Computed values

Formula  Symmetry  Functional  Result
Pd2 Se3 V1  P2_1/m  r²SCAN+rVV10  layer thickness between outermost nuclei 3.72 Å; layer spacing in the crystal 6.01 Å; shortest contact between layers 3.35 Å
As2O3  P42/n  r²SCAN+rVV10  layer thickness between outermost nuclei 1.51 Å; layer strain when freed -2.2 %; layer spacing in the crystal 3.60 Å; shortest contact between layers 2.87 Å
C1 Nb2 Se2  R-3m  r²SCAN+rVV10  layer thickness between outermost nuclei 5.89 Å; layer strain when freed 0.0 %; layer spacing in the crystal 9.14 Å; shortest contact between layers 3.77 Å
Cl2 Mn2 S1  P-3m1  r²SCAN+rVV10  layer thickness between outermost nuclei 5.76 Å; layer strain when freed 0.0 %; layer spacing in the crystal 8.76 Å; shortest contact between layers 3.68 Å
Ge1 Te4 Ti1  Cmc2_1  r²SCAN+rVV10  layer thickness between outermost nuclei 7.16 Å; layer spacing in the crystal 8.00 Å; shortest contact between layers 3.68 Å
Zr(NH3)F4  P-1  r²SCAN+rVV10  layer thickness between outermost nuclei 7.07 Å; layer spacing in the crystal 7.61 Å; shortest contact between layers 1.91 Å
Au1 Br1 S1  P2_1/c  r²SCAN+rVV10  layer thickness between outermost nuclei 4.13 Å; layer spacing in the crystal 6.29 Å; shortest contact between layers 3.34 Å
Br1 N1 Zr1  R-3m  r²SCAN+rVV10  layer thickness between outermost nuclei 6.56 Å; layer strain when freed 0.0 %; layer spacing in the crystal 9.78 Å; shortest contact between layers 3.85 Å
C7H4CoO2S  C2/c  r²SCAN+rVV10  layer thickness between outermost nuclei 13.20 Å; layer spacing in the crystal 13.55 Å; shortest contact between layers 2.25 Å
B2 O16 Pd1 S4  P-1  r²SCAN+rVV10  layer thickness between outermost nuclei 5.42 Å; layer spacing in the crystal 5.16 Å; shortest contact between layers 2.79 Å
Pt1 S4 Se2 Ta2  C2/m  r²SCAN+rVV10  layer thickness between outermost nuclei 3.52 Å; layer spacing in the crystal 6.00 Å; shortest contact between layers 3.50 Å
MgAl2Se2S2  R-3m  r²SCAN+rVV10  layer thickness between outermost nuclei 9.18 Å; layer strain when freed 0.0 %; layer spacing in the crystal 12.55 Å; shortest contact between layers 4.03 Å